Simulation summary

Task: estimate the DFT-r2SCAN result for Zn13TiO14 (P1).
Answer: modulus of rigidity (G) 34 GPa and Young's modulus (Y) 95 GPa

Q: What does DFT-r2SCAN give for Cu22MgCa6 (Fm-3m, cubic)?
A: The modulus of rigidity (G) is 37 GPa and the Young's modulus (Y) is 95 GPa.

Q: What does HSE06+D3 give for Mo2Mg3Se7 (P312, trigonal)?
A: The E_form is -0.89 eV per atom.

Task: estimate the a search for surface states (r²SCAN) result for Ti3Bi4O12 (I4/mmm, tetragonal) (remark: a learned potential puts a cut that couldn't be used 0.13 J/m² lower; the crystal distorts in a learned potential).
Answer: calculated energy depth to which empty surface states extend into the bandgap 0.00 eV, calculated energy by which filled surface states extend into the bandgap 0.00 eV and calculated total in-gap energy width of surface states 0.00 eV